Crystal  Case  Theory  Remark  Quadrupole coupling C_Q of ¹¹⁵In [MHz]
reduced-density amorphous InGaZnO4 (ρ = 5.53 g cm⁻³)  In atom (bonded to 4 O; to 5 O without the defect; 2.47 Å from the defect) at an O vacancy holding one H (charge -1; as H on metal; the missing O was bonded to 1 In, 2 Ga and 1 Zn; nearest metals Ga at 1.8 Å, In at 2.5 Å, Ga at 2.5 Å, Zn at 2.7 Å and Zn at 2.9 Å)  HSE06 on r2SCAN geometries  such values missed their lab check, which had only other elements; a learned potential made the glass; it may ionize in a larger cell; metals trap two of the electrons, and in HSE06 such forms are almost never as stable as charge +1; includes a lasting rearrangement of the glass  -249